DD-r2SCANH with spin-orbit coupling gives MoNS (R-3m) an excess of the least direct gap over the band gap by DD-r2SCANH of 0.11 eV.

DD-r2SCANH with spin-orbit coupling gives RaGeO3 (P2_12_12_1) an excess of the least direct gap over the band gap by DD-r2SCANH of 0.02 eV.